compound; symmetry; system; method; remark; surface energy [J/m²]
NbWMo4(100); No. 35; 9.5-Å-thick slab; r2SCAN+SOC; doubtful: it includes the strain energy of another functional's geometry; 3.50
PdNi3(10-10); No. 166; 4.4-Å-thick slab; PBEsol; -; 2.24
Ti4Fe5Ga(101); No. 123; 5.7-Å-thick slab; r2SCAN+rVV10; doubtful: it includes the strain energy of another functional's geometry; 2.61
orthorhombic Ag3Sn(100); -; 9.6-Å-thick slab; PBEsol; -; 0.76